{"formula": "Ca₆Mg₂CN", "sg": "P4/mmm", "case": "superlattice with a 1 + 1 repeat", "xc": "LDA", "remark": "doubtful: it includes the strain energy of another functional's geometry", "formation energy [eV/atom]": -0.30}
{"formula": "HfZrCu₂SnSiP₂", "sg": "P4̄m2", "case": "superlattice with a 2 + 2 repeat", "xc": "MS1", "remark": "doubtful: it includes the strain energy of another functional's geometry", "formation energy [eV/atom]": -0.53}
{"formula": "CaCdSi₂O₆", "sg": "P4/mmm", "case": "superlattice with a 1 + 1 repeat", "xc": "RPA@r2SCAN", "formation energy [eV/atom]": -2.60}
{"formula": "Hf₃Ti₃Al₂", "sg": "Pmm2", "case": "superlattice with a 1 + 1 repeat", "xc": "LDA", "remark": "doubtful: it includes the strain energy of another functional's geometry", "formation energy [eV/atom]": -0.20}
{"formula": "Ca₂HfTiSb₄", "sg": "P2/m", "case": "superlattice with a 1 + 1 repeat", "xc": "GGA-PBEsol", "formation energy [eV/atom]": -0.70}
{"formula": "SrS₃", "sg": "Aea2", "xc": "GGA-PBEsol", "formation energy [eV/atom]": -1.08}
{"formula": "In₂TeSe", "sg": "R3m", "xc": "GGA-PBEsol", "formation energy [eV/atom]": -0.34}
{"formula": "MgZnSn₂Sb₄", "sg": "I4̄", "case": "superlattice with a 1 + 1 repeat", "xc": "r²SCAN", "formation energy [eV/atom]": -0.15}
{"formula": "Al₂NbVO₈", "sg": "Pmma", "case": "superlattice with a 2 + 2 repeat", "xc": "LDA", "remark": "doubtful: it includes the strain energy of another functional's geometry", "formation energy [eV/atom]": -2.92}
{"formula": "Li₂MnCl₄", "sg": "Cmmm", "xc": "GGA-PBEsol", "formation energy [eV/atom]": -1.53}
{"formula": "Ba₂Mg₂BiSbH₂", "sg": "P4mm", "case": "superlattice with a 1 + 1 repeat", "xc": "GGA-PBEsol", "formation energy [eV/atom]": -0.71}
{"formula": "Au8CuAgIn2", "sg": "Pmma", "case": "2 + 2 superlattice", "xc": "WC", "remark": "doubtful: it includes the strain energy of another functional's geometry", "formation energy [eV/atom]": -0.07}
{"formula": "HfTiTe₃", "sg": "P2₁/m", "xc": "GGA-PBEsol", "formation energy [eV/atom]": -0.77}
{"formula": "Ba₄Cu₃Ag₃", "sg": "P2/m", "case": "superlattice with a 1 + 1 repeat", "xc": "TM", "remark": "doubtful: it includes the strain energy of another functional's geometry", "formation energy [eV/atom]": 0.09}
{"formula": "Rb₂K₂AgAuP₂", "sg": "C2", "case": "superlattice with a 1 + 1 repeat", "xc": "r²SCAN", "formation energy [eV/atom]": -0.50}
{"formula": "Pd₄Au", "sg": "Immm", "xc": "GGA-PBEsol", "formation energy [eV/atom]": -0.02}
{"formula": "La₂CoNi", "sg": "P3̄m1", "case": "superlattice with a 1 + 1 repeat", "xc": "GGA-PBEsol", "formation energy [eV/atom]": -0.18}
{"formula": "CsMnBr₃", "sg": "P6₃/mmc", "xc": "HSE06", "remark": "not the ground state", "formation energy [eV/atom]": -1.66}
{"formula": "TiCl₂Br₂", "sg": "P2/c", "xc": "rev-vdW-DF2", "formation energy [eV/atom]": -1.61}
{"formula": "Fe₃AlSi₂", "sg": "P4/mmm", "xc": "PET-OMat-S (machine-learned potential)", "formation energy [eV/atom]": -0.49}
{"formula": "NdYGa₄Sb₂", "sg": "P4/mmm", "case": "superlattice with a 1 + 1 repeat", "xc": "GGA-PBEsol", "remark": "doubtful: the cells may be in different spin or electronic states, so their differences needn't come from the stated change", "formation energy [eV/atom]": -0.57}
{"formula": "Ag₂AuIn", "sg": "P3m1", "xc": "r²SCAN", "formation energy [eV/atom]": -0.01}
{"formula": "Rh3Sn", "sg": "Pm-3m", "xc": "r²SCAN", "formation energy [eV/atom]": -0.24}
{"formula": "SrZn₂Bi₂", "sg": "I4/mmm", "xc": "GGA-PBEsol", "formation energy [eV/atom]": -0.30}
{"formula": "Al2AsP", "sg": "P-6m2", "case": "1 + 1 superlattice", "xc": "LDA", "formation energy [eV/atom]": -0.35}
{"formula": "Ir2Rh4Al3Ga3", "sg": "Pmmm", "case": "2 + 2 superlattice", "xc": "GGA-PBEsol", "formation energy [eV/atom]": -0.82}
{"formula": "HfTiFe₄Al₂", "sg": "P4/nmm", "case": "superlattice with a 2 + 2 repeat", "xc": "r²SCAN", "remark": "doubtful: it includes the strain energy of another functional's geometry", "formation energy [eV/atom]": -0.20}
{"formula": "ZrTiSe₄", "sg": "C2/m", "xc": "HSE06+D3(BJ)", "formation energy [eV/atom]": -1.39}
{"formula": "AgCuAuI₂Br₂", "sg": "P4̄", "case": "superlattice with a 2 + 2 repeat", "xc": "r²SCAN", "formation energy [eV/atom]": -0.33}
{"formula": "Mn₂Co₂SiGe", "sg": "P6̄m2", "case": "superlattice with a 1 + 1 repeat", "xc": "MACE-MPA-0 (machine-learned potential)", "formation energy [eV/atom]": -0.33}
{"formula": "Cu₃Ni₃Li₂", "sg": "R3̄m", "case": "superlattice with a 2 + 2 repeat", "xc": "MACE-MPA-0 (machine-learned potential)", "formation energy [eV/atom]": 0.00}
{"formula": "Zr3CuAuIn", "sg": "P4/mmm", "case": "1 + 1 superlattice", "xc": "AM05", "remark": "doubtful: it includes the strain energy of another functional's geometry", "formation energy [eV/atom]": -0.33}